{"formula": "H2Na2Se", "sg": "C2/c, #15", "xc": "r2SCAN", "formation energy [eV per atom]": -0.7}
{"formula": "HfZn4", "sg": "Imma, #74", "xc": "r2SCAN", "formation energy [eV per atom]": -0.2}
{"formula": "Ti6MnCo5", "sg": "Immm", "xc": "r2SCAN", "formation energy [eV per atom]": -0.4}
{"formula": "Ce3MnNa4Se8", "sg": "R-3m, #166", "xc": "r2SCAN+rVV10", "formation energy [eV per atom]": -1.7}
{"formula": "Ge3Ir2Lu3", "sg": "Cmcm, #63", "xc": "r2SCAN", "formation energy [eV per atom]": -1.0}
{"formula": "MnF2·2H2O", "sg": "C2/m, #12", "xc": "r2SCAN+U+rVV10", "formation energy [eV per atom]": -1.7}
{"formula": "B4LiO10ScSr2", "sg": "P2_1/c, #14", "xc": "r2SCAN", "formation energy [eV per atom]": -3.0}
{"formula": "NaAgGa2S4", "sg": "I-4", "xc": "r2SCAN", "formation energy [eV per atom]": -0.9}
{"formula": "LiAgCeCl6", "sg": "P-31c", "xc": "r2SCAN+rVV10", "formation energy [eV per atom]": -1.9}
{"formula": "C12H12O2", "sg": "P21/c", "xc": "r2SCAN+rVV10", "formation energy [eV per atom]": -0.2}
{"formula": "Br8Li5Mo", "sg": "Cmmm, #65", "xc": "r2SCAN+U", "formation energy [eV per atom]": -1.5}
{"formula": "AgRb3Te2", "sg": "R-3c, #167", "xc": "r2SCAN+rVV10", "formation energy [eV per atom]": -0.9}
{"formula": "Na3MnCr2Se6", "sg": "C2/m", "xc": "r2SCAN", "formation energy [eV per atom]": -1.1}
{"formula": "FeNiRh2", "sg": "I4/mmm", "xc": "r2SCAN", "formation energy [eV per atom]": -0.1}
{"formula": "FeGe2Ti", "sg": "P4/nmm, #129", "xc": "r2SCAN", "formation energy [eV per atom]": -0.3}
{"formula": "Ag3Ba3In", "sg": "Cmcm, #63", "xc": "r2SCAN", "formation energy [eV per atom]": -0.3}
{"formula": "Mg3Rh2", "sg": "I4/mmm, #139", "xc": "r2SCAN", "formation energy [eV per atom]": -0.4}
{"formula": "LaMg3Pt", "sg": "P2_1/m, #11", "xc": "r2SCAN", "formation energy [eV per atom]": -0.6}
{"formula": "B2Mo3", "sg": "P4/mbm, #127", "xc": "r2SCAN", "formation energy [eV per atom]": -0.4}
{"formula": "HRbSe3Si", "sg": "C2/m, #12", "xc": "r2SCAN+rVV10", "formation energy [eV per atom]": -0.7}
{"formula": "CsCo2AsBr8", "sg": "R-3", "xc": "r2SCAN+U+rVV10", "formation energy [eV per atom]": -0.8}
{"formula": "Cs2Pt", "sg": "P6_3/mmc, #194", "xc": "r2SCAN", "formation energy [eV per atom]": -0.1}
{"formula": "Cs2H6InK", "sg": "Fm-3m, #225", "xc": "r2SCAN", "formation energy [eV per atom]": -0.2}
{"formula": "C14H12BrNO4", "sg": "C2, #5", "xc": "r2SCAN+rVV10", "formation energy [eV per atom]": -0.3}
{"formula": "AgIn2Sr", "sg": "R-3m, #166", "xc": "r2SCAN", "formation energy [eV per atom]": -0.4}
{"formula": "Co7Cr", "sg": "Fm-3m, #225", "xc": "r2SCAN", "formation energy [eV per atom]": 0.1}
{"formula": "Ge4La2LiSi2", "sg": "Cmmm, #65", "xc": "r2SCAN", "formation energy [eV per atom]": -0.4}
{"formula": "TlAg2TcCl8", "sg": "P-1", "xc": "r2SCAN+rVV10", "formation energy [eV per atom]": -0.9}
{"formula": "GeRhSr", "sg": "P4/nmm, #129", "xc": "r2SCAN+rVV10", "formation energy [eV per atom]": -0.7}
{"formula": "Ag8Si", "sg": "I4/mmm, #139", "xc": "r2SCAN", "formation energy [eV per atom]": 0.1}
{"formula": "Al2LaPdPt", "sg": "P4/nmm, #129", "xc": "r2SCAN", "formation energy [eV per atom]": -1.1}
{"formula": "Ni2TiZn", "sg": "P4/mmm, #123", "xc": "r2SCAN", "formation energy [eV per atom]": -0.3}